Computed values

Within r2SCAN, W2Ca2N5 (space group C2/m) is found to have a bulk modulus B of 133 GPa.
Within r2SCAN, RhAuSr2O6 (space group C2/m) is found to have a bulk modulus B of 116 GPa.
BiCoTi (space group F-43m) was studied in r2SCAN, where its bulk modulus B equals 136 GPa.
Within r2SCAN, ZnMgBa3 (space group Cmcm) is found to have a bulk modulus B of 14 GPa.
Within r2SCAN, Ga2CaSiN4 (space group I-42m) is found to have a bulk modulus B of 161 GPa.
Within r²SCAN+rVV10, NaVO2(IO3)2·H2O (space group P21) is found to have a bulk modulus B of 33 GPa.
Co3Ni (space group P-6m2) was studied in r2SCAN, where its bulk modulus B equals 226 GPa.
Within r2SCAN, Zn4NiSc (space group Pmma) is found to have a bulk modulus B of 102 GPa.
Within r2SCAN, Zn2Sr3Ba (space group C2/m) is found to have a bulk modulus B of 13 GPa.
Within r2SCAN, Cr8Mn3AgS16 (space group R3m) is found to have a bulk modulus B of 90 GPa.
Within r2SCAN, GaCa3N (space group Pm-3m) is found to have a bulk modulus B of 55 GPa.
Ga2ZnCu5 (space group I4/mmm) was studied in r2SCAN, where its bulk modulus B equals 139 GPa.